DFT results

AbA-BcB-AbA-stacked MoSe2/WSe2/MoSe2 heterotrilayer, sites lettered from the bottom, anions in capitals, strained to a common lattice by r2SCAN+rVV10 (remark: not checked against measurements) -> Δne transferred upwards from layer 1 to layer 2 0.32 ×10¹² cm⁻², Δne transferred upwards from layer 2 to layer 3 -0.32 ×10¹² cm⁻²